{"formula": "gaseous NiF", "case": "name: nickel monofluoride", "xc": "r2SCAN-D4//ωB97X-D3(BJ)", "remark": "not checked against measurements; an electronic state is unsure; not a one-electron transition, so may not be a spectrum's first strong band", "VEA [eV]": 1.62}
{"formula": "IrO2", "sg": "P42/mnm, No. 136", "case": "hydrogen interstitial migration, no tunneling, in the fastest direction, along [001]", "xc": "r2SCAN+rVV10 + harmonic transition-state theory on rescaled r2SCAN geometries and vibrations", "remark": "not checked against measurements", "log₁₀[D(100 °C)/(m² s⁻¹)]": -16.9, "log₁₀[D(400 °C)/(m² s⁻¹)]": -12.0, "log₁₀[D(800 °C)/(m² s⁻¹)]": -9.7, "activation energy for diffusion from the Arrhenius slope at 400 °C [eV]": 0.82, "base-10 logarithm of the Arrhenius prefactor for diffusion in m²/s at 400 °C": -5.9}
{"formula": "a-HfO2 on a-In3GaZn2O8", "case": "In atom (bonded to 5 O at 2.06 to 2.16 Å; 2.6 Å from the defect's centre; 3.2 Å into the amorphous In3GaZn2O8 from the interface) at N on O's site with added H (charge +2; 1.6 Å into the amorphous In3GaZn2O8 from the interface) in a stack", "xc": "PBEsol ΔSCF on HSE06 geometries", "remark": "atoms' shifts narrowly missed their lab check; one small model of the interface; includes a wider rearrangement of the stack; a lower structure may be missing", "In 3d XPS peak shift toward higher binding energy from the average position inside the amorphous In3GaZn2O8 before the defect is introduced [eV]": 0.28, "initial-state component of the In 3d binding-energy shift, referenced to the average peak position inside the pristine a-In3GaZn2O8 [eV]": 0.30, "final-state relaxation component of the indium 3d photoemission shift from the average line inside the amorphous In3GaZn2O8 before the defect is introduced [eV]": -0.02}
{"formula": "amorphous InGaZnO_x (In/Ga/Zn molar ratio 4/2/3)", "case": "Ga atom (neighbours O at 1.79, 1.81, 1.87 and 1.88 Å; nearest metal Ga at 2.94 Å; 2.78 Å from the defect) at interstitial H (charge +1; as a hydroxyl; nearest metals Zn at 2.5 Å, Zn at 2.5 Å, In at 2.5 Å, Ga at 2.8 Å and Ga at 2.8 Å)", "xc": "r2SCAN ΔSCF", "remark": "not checked against measurements; a learned potential made the glass; without the cell's charged background, about 0.2 eV higher per unit of positive charge", "Ga 2p chemical shift in binding energy, referenced to the average of all Ga sites in the defect-free film [eV]": 0.09}
{"formula": "pristine platinum (111) surface", "case": "one impact of a neutral 14.3 eV Xe atom, incident at 45° from the normal, on a line that passes 1.37 Å from Pt at the top and 0.74 Å from Pt at the top, slab at 0 K", "xc": "r2SCAN molecular dynamics", "remark": "one trajectory, not a mean", "depth of the lowest point of the Xe trajectory below the topmost target atom (negative above it) [Å]": -1.80, "smallest projectile–Pt internuclear distance during the collision [Å]": 2.02, "maximum recoil energy of any Pt target atom [eV]": 3.64}
{"formula": "Mo(111) surface with adsorbed Mo(cyclo[CCHCHCHCH])(CO)2(NO)", "xc": "rev-vdW-DF2", "q_ads (Bader) [e]": -3.23, "adsorption-induced work function shift Δφ for a surface area of 1.55 nm² per adsorbate [eV]": -0.04, "ω_max of the adsorbate (harmonic) [cm^-1]": 3158}
{"formula": "parallel bilayer of PtS2 on HfS2 midway between AbC AbC and AbC BcA stacking", "case": "sites lettered from the bottom, anions in capitals, strained to a common lattice", "xc": "rev-vdW-DF2", "remark": "not checked against measurements", "potential step (top vacuum minus bottom vacuum) [mV]": -41.0}
{"formula": "reaction cyclo[C(CH(CH)(CH2))CCHC(CH3)(O)CCH]* → CH3C(O)CCHC(CCH)CH(CH)CH2* on Ru(10-15)", "xc": "optB88-vdW//rev-vdW-DF2", "remark": "not checked against measurements", "reaction energy with each species adsorbed separately [eV]": -0.48}